Simulation summary

SrPd2Pt3 in P6/mmm, No. 191
functional: r²SCAN
N(E_F): 0.59 per eV per atom

La6RuRhIn2 in R-3, No. 148
functional: r²SCAN
N(E_F): 0.53 per eV per atom